Simulation summary

Q: What does r2SCAN+rVV10 give for the band of the Hf-O stretch of OH bonded to Hf (mixed with the Hf-O stretch of O bonded to Hf and Si; the lower in wavenumber of 2 such; one mode per cell) at the reacting site after the step Hf-O-H* + SiH(NMe2)3 → Hf-O-SiH(NMe2)2* + HNMe2 (earlier: HfCl4 binds at O-H and loses Cl as HCl, then H2O replaces the grafted group's Cl with OH, releasing HCl (three times)) on α-cristobalite SiO2(101) with 4.9 single silanols per nm² (1.6 nm² cell) (remark: such values missed their lab check in r2SCAN+rVV10; the product may have lower forms; less sure, as it couples to atoms that were held)?
A: The harmonic wavenumber is 521 cm-1 and the harmonic wavenumber with D in place of H is 506 cm-1.